First-principles data

* MgAg3ZnGa (P21/m), (001) surface, 8.9 Å film: PBEsol (remark: doubtful) work function φ 4.15 eV
* Heusler Co2MnGa (Fm-3m), (110) surface, 6.0 Å film: vdW-DF-cx work function φ 4.57 eV
* Ba5Sr2Au2 (#164), (11-20)-oriented surface, 4.5 Å film: PBEsol work function φ 2.32 eV
* RhNi3Si2 (#26), (010)-oriented surface, 20.7 Å film: HISS (remark: doubtful) work function φ 4.69 eV
* Pd4Au3In2 (C2/m), (100) surface, 8.3 Å film: r2SCAN work function φ 4.64 eV
* Ta3V2C5, (100)-cut slab, about 9 Å thick ({211} on the underlying cubic axes): r2SCAN work function φ 4.19 eV
* W5S7Se3, N substituting for S (site 3 of 7) in a sheet, 1 in 14: LDA (remark: doubtful) work function φ 5.50 eV
* Au3Bi5Sb (#157), (10-10)-oriented surface, 11.7 Å film: r2SCAN work function φ 4.09 eV
* Pd6Au2Ag (#12), (100)-oriented surface, 8.4 Å film: HSE12s work function φ 5.01 eV
* Mo2C (#58), (110)-oriented surface, 10.4 Å film: N12 work function φ 3.57 eV; vs experiment: Mo2C (phase not stated): work function = 4.74 eV
* InGaSTe, Hg replacing Ga (HgGa) in a sheet, 1 in 9: LDA (remark: doubtful) work function φ 5.74 eV
* Si2Te3, sheet: HSE06 work function φ 4.92 eV
* CaRhP (I41md), (100) surface, 8.2 Å film: r2SCAN work function φ 3.24 eV
* Pt3CuAl6 (#156), (11-20)-oriented surface, 8.4 Å film: r2SCAN+SOC work function φ 4.78 eV
* EuAgSeF (#129), (100)-oriented surface, 10.2 Å film: PBEsol (remark: doubtful) work function φ 3.17 eV
* YTe2 (#129), (100)-oriented surface, 19.7 Å film: PBEsol work function φ 5.01 eV